Calculations on a single Mo adatom on the Ru(0001) surface alloy with 25 at.% Co in the outermost layer with GGA-PBEsol (remark: the added element's arrangement is assumed) yield a shortest distance to an Ru atom at the most stable adsorption site of 2.33 Å, an adatom height at the lowest-energy site, relative to the outermost atom of the clean surface of 1.69 Å, a Bader charge in the most favourable adsorption site of 0.46 e and a size of the adatom's Hirshfeld spin moment at its lowest-energy binding site of 0.02 μB. With r2SCAN+rVV10, we obtain for a single Ir adatom on a bilayer of Ru adopting the in-plane lattice of Ir(111) (remark: the added element's arrangement is assumed) a closest Ru separation at the diffusion saddle point (lowest-barrier hop) of 2.36 Å, a hTS of the easiest hop (zero at the clean surface's outermost atom) of 1.81 Å, an atoms-in-molecules (AIM) charge at the saddle point of the minimum-barrier hop of -0.38 e and a magnitude of the adatom's Hirshfeld spin moment at the transition state of the lowest-barrier hop of 0.62 μB. Calculations on Ru/RuAl(110) (single adatom, bare surface) with rev-vdW-DF2 (remark: functionals disagree on its spin) yield a shortest distance to an Ru atom at the most stable adsorption site of 2.33 Å, an adatom height at the lowest-energy site, relative to the outermost atom of the clean surface of 1.62 Å, a Bader charge in the most favourable adsorption site of -0.68 e and a size of the adatom's Hirshfeld spin moment at its lowest-energy binding site of 0.00 μB. With GGA-PBEsol, we obtain for a single Mo adatom on a single pseudomorphic layer of Ru on Ta(110) (remark: the clean slab's structure differs between functionals; the added element's arrangement is assumed) a closest Ru separation at the diffusion saddle point (lowest-barrier hop) of 2.33 Å, a hTS of the easiest hop (zero at the clean surface's outermost atom) of 0.46 Å, an atoms-in-molecules (AIM) charge at the saddle point of the minimum-barrier hop of 0.29 e and a magnitude of the adatom's Hirshfeld spin moment at the transition state of the lowest-barrier hop of 0.00 μB.